RPBE gives SnSi2Ge (R3m) a volume of 25.7 A^3/atom.

GGA-PBEsol gives HfZr2S6 (P-3m1) a volume of 18.4 A^3/atom.